Calculated properties

(100) surface of HfF4, reaction Hf* + 4 F* + 2 HBr(g) → Hf vacancy + HfF2Br2(g) + 2 HF(g) at a top Hf atom (originally bonded to 6 F), surface unit cell of 1.52 nm² by rev-vdW-DF2//r2SCAN+rVV10 (remark: r2SCAN+rVV10 missed its lab check on which materials etch) → net reaction energy per atom removed 3.13 eV
HfF4 bulk (C2/c), etch reaction HfF4(s) + iPrOH(g) → HfF3(OiPr)(g) + HF(g) by r2SCAN+rVV10 → net reaction energy per atom removed 3.07 eV
ZrF4 (β polymorph), (-111) surface, reaction Zr* + 4 F* + 4 CH4(g) → Zr vacancy + Zr(CH3)4(g) + 4 HF(g) at a top Zr atom (originally bonded to 6 F), surface unit cell of 1.80 nm² by RPBE//r2SCAN+rVV10 (remark: r2SCAN+rVV10 missed its lab check on which materials etch) → net reaction energy per atom removed 10.30 eV
(001) surface of CuCl2, reaction Cu* + 2 Cl* + CH4(g) → Cu vacancy + CuCl(CH3)(g) + HCl(g) at a top Cu atom (originally bonded to 4 Cl), surface unit cell of 1.67 nm² by HSE06-D3(BJ)//r2SCAN+rVV10 (remark: r2SCAN+rVV10 missed its lab check on which materials etch; a lower magnetic state may exist; its electronic state is in doubt) → net reaction energy per atom removed 5.14 eV
MnCl2 bulk (R-3m), etch reaction MnCl2(s) + 2 CO(g) → MnCl2(CO)2(g) by ωB97M-V//r2SCAN+rVV10 (remark: only r2SCAN+rVV10 has a lab check's verdict; another spin state is close in energy) → net reaction energy per atom removed 1.90 eV
(111) surface of CaF2, reaction Ca* + 2 F* + 2 HCl(g) → Ca vacancy + CaCl2(g) + 2 HF(g) at a top Ca atom (originally bonded to 7 F), surface unit cell of 1.52 nm² by RPBE//r2SCAN+rVV10 (remark: r2SCAN+rVV10 missed its lab check on which materials etch) → net reaction energy per atom removed 4.42 eV
(01-12) surface of InF3, reaction In* + 3 F* + 2 pyridine(g) → In vacancy + InF3(py)2(g) (py = pyridine) at a top In atom (originally bonded to 6 F), surface unit cell of 1.17 nm² by ωB97M-V//r2SCAN+rVV10 (remark: not checked against measurements) → net reaction energy per atom removed 2.10 eV
LaF3 bulk (P-3c1), etch reaction LaF3(s) + NMe3(g) → LaF3(NMe3)(g) by HSE06-D3(BJ)//r2SCAN+rVV10 (remark: only r2SCAN+rVV10 has a lab check's verdict) → net reaction energy per atom removed 3.31 eV
bulk CoCl2 (R-3m), etch reaction CoCl2(s) + NMe3(g) → CoCl2(NMe3)(g) by HSE06-D3(BJ)//r2SCAN+rVV10 (remark: only r2SCAN+rVV10 has a lab check's verdict) → net reaction energy per atom removed 1.01 eV
fluorinated monoclinic HfO2(-111) surface at a F coverage of 18.3 nm⁻², reaction Hf* + 4 F* + 2 SiBr4(g) → Hf vacancy + HfF2Br2(g) + 2 SiFBr3(g) at a top Hf atom (originally bonded to already come out onto the surface, 6.3 Å from its site, and has 6 F), with surface reconstruction, 1.31 nm² surface cell by rev-vdW-DF2//r2SCAN+rVV10 (remark: r2SCAN+rVV10 missed its lab check on which materials etch; the surface has many rebuilt forms, and lower ones may exist; the surface is metastable, as it has a lower form) → net reaction energy per atom removed 1.72 eV
(10-10) surface of fluorinated wurtzite-type ZnO, 11.9 F atoms/nm², reaction Zn* + 2 F* + PEt3(g) → Zn vacancy + ZnF2(PEt3)(g) at a top Zn atom (originally bonded to 4 F and 1 O), surface unit cell of 1.34 nm² by rev-vdW-DF2//r2SCAN+rVV10 (remark: not checked against measurements; the surface is metastable, as it has a lower form) → net reaction energy per atom removed 1.14 eV
LiF(100), reaction Li* + F* + HI(g) → Li vacancy + LiI(g) + HF(g) at a top Li atom (originally bonded to 5 F), 1.18 nm² cell by RPBE//r2SCAN+rVV10 (remark: r2SCAN+rVV10 missed its lab check on which materials etch) → net reaction energy per atom removed 2.83 eV
ZnF2 bulk (P42/mnm), etch reaction ZnF2(s) + HCOOH(g) → ZnF(HCOO)(g) + HF(g) by rev-vdW-DF2//r2SCAN+rVV10 (remark: only r2SCAN+rVV10 has a lab check's verdict) → net reaction energy per atom removed 2.08 eV
chlorinated m-HfO2(-111) with 9.2 Cl/nm², reaction Hf* + 4 Cl* + HCOOH(g) → Hf vacancy + HfCl3(HCOO)(g) + HCl(g) at a top Hf atom (originally bonded to 4 O and 3 Cl), surface unit cell of 1.31 nm² by r2SCAN+rVV10 (remark: this method missed its lab check on which materials etch; includes the strain of a crowded layer; may include a rearrangement of the surface) → net reaction energy per atom removed 1.61 eV
alpha-AlF3 (01-12), 5-fold coordinated site, reaction Al* + 3 F* + 3 NH3(g) → Al vacancy + Al(NH2)3(g) + 3 HF(g) at a top Al atom (originally bonded to 5 F), surface unit cell of 1.92 nm² by ωB97M-V//r2SCAN+rVV10 (remark: r2SCAN+rVV10 missed its lab check on which materials etch) → net reaction energy per atom removed 8.40 eV
YF3(010), reaction Y* + 3 F* + Hacac(g) → Y vacancy + YF2(acac)(g) + HF(g) at a top Y atom (originally bonded to 8 F), 1.66 nm² cell by HSE06-D3(BJ)//r2SCAN+rVV10 (remark: r2SCAN+rVV10 missed its lab check on which materials etch) → net reaction energy per atom removed 5.11 eV
FeCl2 bulk (C2/m), etch reaction FeCl2(s) + H2(g) → FeHCl(g) + HCl(g) by HSE06-D3(BJ)//r2SCAN+rVV10 (remark: only r2SCAN+rVV10 has a lab check's verdict) → net reaction energy per atom removed 3.86 eV
bulk ZnCl2 (Pna21), etch reaction ZnCl2(s) + pyridine(g) → ZnCl2(py)(g) (py = pyridine) by r2SCAN+rVV10 → net reaction energy per atom removed 0.41 eV
5-fold site on the ScF3(100) surface, reaction Sc* + 3 F* + HBr(g) → Sc vacancy + ScF2Br(g) + HF(g) at a top Sc atom (originally bonded to 5 F), surface unit cell of 1.62 nm² by ωB97M-V//r2SCAN+rVV10 (remark: r2SCAN+rVV10 missed its lab check on which materials etch; the vacancy's form may be peculiar to r2SCAN+rVV10) → net reaction energy per atom removed 5.52 eV
amorphous AlOF (a-AlOF), reaction Al* + 3 F* + 2 HBr(g) → Al vacancy + AlFBr2(g) + 2 HF(g) at a top Al atom (originally bonded to 4 F and 2 O), with surface reconstruction, 1.39 nm² surface cell by rev-vdW-DF2//r2SCAN+rVV10 (remark: r2SCAN+rVV10 missed its lab check on which materials etch; one site of one small amorphous model) → net reaction energy per atom removed 5.16 eV
fluorinated (0001)-oriented alpha-phase Al2O3, fluorine areal density 10.2×10¹⁴ cm⁻², reaction Al* + 3 F* + Hacac(g) → Al vacancy + AlF2(acac)(g) + HF(g) at a top Al atom (originally bonded to 3 F and 3 O), with surface reconstruction, 1.37 nm² surface cell by RPBE//r2SCAN+rVV10 (remark: r2SCAN+rVV10 missed its lab check on which materials etch; the starting site has a lower form; the surface has many rebuilt forms, and lower ones may exist) → net reaction energy per atom removed 1.96 eV
Ru(0001) with an adatom, reaction Ru* + Hhfac(g) → Ru(hfac)(g) + 0.5 H2(g) at the added Ru atom (originally bonded to 3 Ru), 1.57 nm² cell by RPBE//r2SCAN+rVV10 (remark: not checked against measurements; another spin state is close in energy; its electronic state is in doubt) → net reaction energy per atom removed 2.66 eV
MgCl2(10-14), reaction Mg* + 2 Cl* + 2 Hhfac(g) → Mg vacancy + Mg(hfac)2(g) + 2 HCl(g) at a top Mg atom (originally bonded to 5 Cl), 1.56 nm² cell by r2SCAN+rVV10 (remark: this method missed its lab check on which materials etch) → net reaction energy per atom removed 1.91 eV
bare rutile-phase SnO2(110) slab, reaction Sn* + 4 CH3COOH(g) → Sn vacancy holding 4 H + Sn(CH3COO)4(g) at a top Sn atom (originally bonded to 5 O), surface unit cell of 1.29 nm² by rev-vdW-DF2//r2SCAN+rVV10 (remark: r2SCAN+rVV10 missed its lab check on which materials etch; sensitive to the slab's thickness) → net reaction energy per atom removed -1.96 eV
PbF2 (β polymorph), (111) surface, reaction Pb* + 2 F* + CH3OH(g) → Pb vacancy + PbF(OCH3)(g) + HF(g) at a top Pb atom (originally bonded to 7 F), surface unit cell of 1.35 nm² by HSE06-D3(BJ)//r2SCAN+rVV10 (remark: r2SCAN+rVV10 missed its lab check on which materials etch; the vacancy's form may be peculiar to r2SCAN+rVV10) → net reaction energy per atom removed 3.63 eV
(10-14) surface of NiCl2, reaction Ni* + 2 Cl* + 2 CO(g) → Ni vacancy + NiCl2(CO)2(g) at a top Ni atom (originally bonded to 5 Cl), surface unit cell of 1.44 nm² by ωB97M-V//r2SCAN+rVV10 (remark: not checked against measurements) → net reaction energy per atom removed 2.35 eV
MgF2 bulk (P42/mnm), etch reaction MgF2(s) + DME(g) → MgF2(DME)(g) (DME = 1,2-dimethoxyethane) by ωB97M-V//r2SCAN+rVV10 (remark: only r2SCAN+rVV10 has a lab check's verdict) → net reaction energy per atom removed 2.42 eV
GaF3(01-12) slab with one more GaF3 unit, reaction Ga* + 3 F* + Hacac(g) → GaF2(acac)(g) + HF(g) at the added Ga atom (originally bonded to 6 F), surface unit cell of 2.01 nm² by HSE06-D3(BJ)//r2SCAN+rVV10 (remark: r2SCAN+rVV10 missed its lab check on which materials etch) → net reaction energy per atom removed 1.42 eV
Rh(111) (one adatom), reaction Rh* + 3 Hhfac(g) → Rh(hfac)3(g) + 1.5 H2(g) at the added Rh atom (originally bonded to 3 Rh), surface unit cell of 1.55 nm² by RPBE//r2SCAN+rVV10 (remark: not checked against measurements; its electronic state is in doubt; r2SCAN+rVV10's magnetism here may be an artefact) → net reaction energy per atom removed -0.24 eV
amorphous HfOF2 (a-HfOF2), reaction Hf* + 4 F* + 4 HCl(g) → Hf vacancy + HfCl4(g) + 4 HF(g) at a top Hf atom (originally bonded to 6 F), surface unit cell of 1.39 nm² by rev-vdW-DF2//r2SCAN+rVV10 (remark: r2SCAN+rVV10 missed its lab check on which materials etch; one site of one small amorphous model) → net reaction energy per atom removed 3.09 eV
LaCl3(10-10), reaction La* + 3 Cl* + 3 Hacac(g) → La vacancy + La(acac)3(g) + 3 HCl(g) at a top La atom (originally bonded to 8 Cl), 1.96 nm² cell by rev-vdW-DF2//r2SCAN+rVV10 (remark: r2SCAN+rVV10 missed its lab check on which materials etch) → net reaction energy per atom removed 3.72 eV
fluorinated bixbyite In2O3(111), F areal density 3.4 × 10¹⁴ cm⁻², reaction In* + 3 F* + 2 Hhfac(g) → In vacancy + InF(hfac)2(g) + 2 HF(g) at a top In atom (originally bonded to 3 O and 3 F), surface unit cell of 1.78 nm² by HSE06-D3(BJ)//r2SCAN+rVV10 (remark: r2SCAN+rVV10 missed its lab check on which materials etch) → net reaction energy per atom removed 4.88 eV